Computed values

TiN(111), with a full layer of O in the places of the next N, after adsorbing 19.4 F per nm², removal of one surface atom as TiF3(g), 0.93 nm² cell / RPBE//r²SCAN+rVV10 (remark: not checked against measurements; a rebuilt layer, which a real surface needn't reach; an upper bound) / ΔE<sub>removal</sub> at the most favorable site found, with any ligands drawn from the surface: 2.19 eV
Ti adatom on a freestanding 2H-WSe<sub>2</sub> monolayer / r²SCAN+rVV10 (remark: the same atoms are lower as another defect; such values missed their lab check) / charge-state transition level (0/+1) referenced to the VBM: 1.00 eV / charge-state transition level (0/+1) under the CBM: 0.70 eV / ε(+1/0) vs. vacuum: -4.35 eV / charge-state transition level (-1/0) referenced to the VBM: 1.99 eV / charge-state transition level (-1/0) under the CBM: -0.28 eV / ε(0/-1) vs. vacuum: -3.36 eV
monolayer CuInP<sub>2</sub>S<sub>6</sub> in the CuInP<sub>2</sub>S<sub>6</sub>-type structure, at +1% biaxial strain, relaxed from a polar start, dipole pointing up / PBEsol with spin-orbit coupling (remark: not checked against measurements) / zone-center VBM energy with the top-side vacuum level set to zero: -5.860 eV / conduction band minimum at Γ relative to the top vacuum level: -4.229 eV
reaction MoO(NH<sub>2</sub>)<sub>2</sub>(g) + e⁻ → MoO(NH<sub>2</sub>)⁺(g) + NH<sub>2</sub>(g) + 2e⁻ / CCSD(T)//ωB97X-D3(BJ) (remark: not checked against measurements; some of this molecule's thresholds have a large triples correction; a ground state's spin is unsure) / thermochemical onset at 0 K: 11.39 eV
Co(CH<sub>2</sub>CHCH<sub>2</sub>)(CO)<sub>2</sub>* dissociation into Co(CO)<sub>2</sub>* and CH<sub>2</sub>CHCH<sub>2</sub>* on the Co/Si-terminated CoSi(100) surface / harmonic transition-state theory on rev-vdW-DF2 (remark: this method missed its lab check on barriers) / log10 k<sub>fwd</sub> (s⁻¹) at 200 °C: 5.7 / log10 k<sub>fwd</sub> (s⁻¹) at 300 °C: 7.1 / log10 k<sub>fwd</sub> (s⁻¹) at 400 °C: 8.0 / common logarithm of the rate constant of the back reaction in s⁻¹ per site, at 300 °C and unit coverages: 4.1
dissociative ionization of gas-phase PtF<sub>3</sub> by electron impact to give PtF<sub>2</sub>⁺ + F + 2e⁻ / r²SCAN-D4//ωB97X-D3(BJ) (remark: not checked against measurements) / thermochemical onset at 0 K: 13.82 eV
Al(N(CH<sub>3</sub>)<sub>2</sub>)3 + NiCl<sub>2</sub> → Al(N(CH<sub>3</sub>)<sub>2</sub>)3Cl + NiCl (all species adsorbed, NiAl(110), Al/Ni termination) / optB88-vdW//rev-vdW-DF2 (remark: the same calculation in rev-vdW-DF2 missed its lab check; only an estimate, as no saddle converged) / activation barrier with respect to the separately adsorbed reactants: 0.83 eV
4H-SiC (P63mc), H on C's site, 4H polytype, quasi-cubic (k) C site, charge +1, H relaxed off the site, no free-carrier scattering, 1e20 defects/cm³ / HSE06 (partly with r²SCAN force constants) + T-matrix and Boltzmann transport (remark: the same calculation in r2SCAN missed its lab check on dopants that give free carriers; the defect's scattering is probably a little low; from a small supercell, whose images affect the defect strongly; rough, as an atom is too loosely held to be harmonic) / average rate of phonon scattering by defects at 2 THz from bond-stiffness changes alone: 10 ns⁻¹ / average rate of phonon scattering by defects at 3 THz from bond-stiffness changes alone: 380 ns⁻¹ / average rate of phonon scattering by defects at 4 THz from bond-stiffness changes alone: 130 ns⁻¹ / average rate of phonon scattering by defects at 6 THz from bond-stiffness changes alone: 230 ns⁻¹ / average rate of phonon scattering by defects at 8 THz from bond-stiffness changes alone: 160 ns⁻¹ / average rate of phonon scattering by defects at 12 THz from bond-stiffness changes alone: 110 ns⁻¹
two-step thermal ALD of Rh on Rh(111), with a (cyclopentadienyl)dicarbonylrhodium dose followed by a (CH<sub>3</sub>)<sub>3</sub>CNH<sub>2</sub> dose, doses: 10 Pa for 2 s then 100 Pa for 10 s, with 5 s purges / a mean-field microkinetic model on r²SCAN+rVV10//rev-vdW-DF2 (worse than guessing on published processes) (remark: this model missed its lab check; the model has no sink for the precursor's carbon, so any that stays limits growth; the slab's lower magnetic state isn't used; no growth of Rh, with solid C favoured; that may be false, as this functional puts deposition too far uphill) / net number of Rh atoms deposited per unit area per cycle at 100 °C: 0.00 atoms/nm² / net number of Rh atoms deposited per unit area per cycle at 200 °C: 0.00 atoms/nm² / net number of Rh atoms deposited per unit area per cycle at 300 °C: 0.00 atoms/nm² / net number of Rh atoms deposited per unit area per cycle at 400 °C: 0.00 atoms/nm²
W (Im-3m), exchange of a solute Sb atom with a neighboring W vacancy, 2.74 Å jump with fractional vector 0.5, 0.5, 0.5 / r²SCAN + a wind-force scattering model (remark: this method missed its lab check; its sign is often wrong in transition metals) / wind effective valence times resistivity, K, with the current parallel to the atomic jump (negative sign for a wind force along the electron flow): 60 micro-ohm cm
the gas-phase ion-pair formation e⁻ + Ru(CO)4(PF3) → Ru(CO)3(PF3)⁻ + CO⁺ + e⁻ / ωB97M-V//ωB97X-D3(BJ) (remark: not checked against measurements) / thermochemical onset at 0 K: 13.62 eV
Σ41 (338)[1-10] symmetric tilt grain boundary in bcc Nb / r²SCAN (remark: may depend on the cell's size) / radius of the largest empty sphere, measured to the nearest atom center: 2.15 Å